Simulation summary

According to rev-vdW-DF2, CH$_{2}$CO adsorbed on silicon-terminated RhSi(011) with the MnP structure (lattice axes b < a < c) and a precoverage of 15.2 Si per nm² (slab area 1.58 × 10⁻¹⁴ cm² per cell) has a shortest bond from adsorbate C to surface Si of 1.91 Å, a shortest bond from adsorbate O to surface Si of 1.69 Å, a C-H bond length within the adsorbate of 1.09 Å, a C-C bond length within the adsorbate of 1.34 Å and a C-O bond length within the adsorbate of 1.39 Å.